Simulation summary

Compound  System  Functional  Remark  Result
the reaction H2* → 2 H* on Rh(111) precovered with 1.3 acac per nm²  1.57 nm² cell, acac: acetylacetonate  r2SCAN+rVV10//rev-vdW-DF2  the same calculation in rev-vdW-DF2 missed its lab check on clean surfaces' barriers; it may split as it lands; the slab's lower magnetic state isn't used  activation energy (E$_a$) relative to the adsorbed reactant state 0.01 eV
wurtzite AlN alloyed with Y at 16.7% of the cation sites  (0001) film, in-plane biaxial strain +3%, a single quasi-random Al$_{40}$Y$_8$N$_{48}$ configuration  PBEsol  not checked against measurements  c-axis longitudinal speed of sound under open-circuit conditions 8.62 km/s
O-vacancy defect near the interface of an amorphous HfO$_2$ film on amorphous Al$_2$O$_3$  at a depth of 0.5 Å in amorphous HfO$_2$ from interface 2, with 1 Al and 3 Hf nearest neighbors, E$_F$ = E$_{VBM}$ of a-HfO$_2$, relative to molecular O$_2$  HISS  one site in one model; not converged with the cell's size; not checked against measurements  formation energy of the defect with charge q = -2 16.42 eV
aqueous-phase Ge–Ge cleavage reaction of GeH(GeH$_3$)F-GeH$_3$ (a cluster model for Ge) with F⁻  3 additional explicit H₂O, etchant at 1 mol L⁻¹, associative reaction path  ωB97M-V/SMD//B3LYP-D4  this method missed its lab check  electronic energy change on forming the reactant complex from the isolated reactants -29.0 kJ mol⁻¹; electronic energy of adduct IM1 with respect to the separated reactants -49.0 kJ mol⁻¹; electronic energy of the second transition state relative to the separated reactants (Ge-O forms and Ge-Ge breaks) 54.8 kJ/mol; electronic energy of the third transition state (hydrogen transfer) with respect to the separated reactants 67.4 kJ mol⁻¹; electronic energy change from the isolated reactants to the product complex -48.2 kJ mol⁻¹
tetragonal perovskite barium titanate  substitutional yttrium impurity at the titanium site, best-case growth conditions for incorporation, μ_Y = -8.18 eV and μ_Ti = -8.88 eV with the elemental standard states as zero  r2SCAN with HSE06 band edges + a polaron self-interaction correction  the perfect host is probably unstable at 0 K; not checked against measurements  E$_{form}$ at the VBM (q = 0) 1.55 eV
hydroxylated (111) surface of bixbyite In$_2$O$_3$ with 3.4 bridging OH groups per nm², following adsorption of 1.1 HCl per nm²  1.78 nm² supercell  HSE06//r2SCAN+rVV10  a rebuilt layer, which a real surface needn't reach  shift of the vacuum level from the unmodified surface, relative to the potential deep in the slab 0.73 eV
fluorine incorporated in place of oxygen in an amorphous In-Zn-O network (In-to-Zn ratio of 1 to 2)  O site, originally CN = 3 with r(O–Zn) = 1.86, 1.90, 1.90 Å, E$_C$ − E$_F$ = 0, w.r.t. ½F$_2$ and ½O$_2$  HSE06 (relaxed in HSE06)  a learned potential made the glass; not checked against measurements; one site in one model  formation energy at charge +1 -1.33 eV; formation energy at charge -1 0.97 eV
gas-phase dissociative ionization e⁻ + SeH(vinyl) → SeH + C2H3⁺ + 2 e⁻  -  B2GP-PLYP-D3(BJ)//ωB97X-D3(BJ)  not checked against measurements  thermochemical reaction threshold ΔE(0 K) 11.64 eV
wurtzite-structure AlN alloyed with In at 8.33% cation-site occupancy, In atoms filling entire columns along c  σ = 0, Al$_{44}$In$_4$N$_{48}$ supercell  r²SCAN  the same calculation in r2SCAN+rVV10 missed its lab check  high-frequency relative permittivity ε$_∞$ perpendicular to c 4.37; ε$_∞$,∥ 4.57
H$_2$S on clean Au(111)  associative (non-dissociative) adsorption at 0.86 nm⁻²  RPBE  the same calculation in r2SCAN+rVV10 missed its lab check; the real surface's reconstruction is left out  E$_{ads}$ (negative for stable adsorption) -0.02 eV
a-SiO$_2$ with CH$_3$ bonded to surface Si at 4.1 groups/nm²  surface C atom (bonded to 3 H, and to F of the adsorbate; 2.6 Å below the adsorbate-free surface's top heavy atom) beside reacted F2 (split into F (on Si) and CH3F (with CH3 from the slab, with no bond to the surface)), adsorption density 0.69 nm⁻²  r2SCAN+rVV10  one small patch, and a learned potential made the glass; other products may be lower  carbon–hydrogen bond length 1.09 Å; substrate–adsorbate bond distance d(C–F) 1.39 Å
COH* on Si-terminated t-MoSi$_2$(112)  -  r2SCAN+rVV10//rev-vdW-DF2  the same calculation in rev-vdW-DF2 missed its lab check  reaction energy to form it from the gases CH$_4$, H$_2$O and H$_2$ 2.05 eV